- HgSn5 [P6/mmm]: DFT-r2SCAN E_coh 2.67 eV atom⁻¹, DOS at EF 0.435 per eV per atom
- LaRu4Ir4Ga8 [I4/mmm]: DFT-r2SCAN E_coh 5.25 eV atom⁻¹, DOS at EF 0.505 per eV per atom
- Na2(NO3)(OH) [P1]: r2SCAN+rVV10 E_coh 3.77 eV atom⁻¹
- ScRh4Ir [C2/m]: DFT-r2SCAN E_coh 5.93 eV atom⁻¹, DOS at EF 0.879 per eV per atom
- CuZn4P3 [Cm]: DFT-r2SCAN E_coh 2.66 eV atom⁻¹, DOS at EF 0.008 per eV per atom
- KBa [P-3m1]: DFT-r2SCAN E_coh 1.39 eV atom⁻¹
- LiGe2P2 [R-3m]: r2SCAN+rVV10 E_coh 3.61 eV atom⁻¹, DOS at EF 0.211 per eV per atom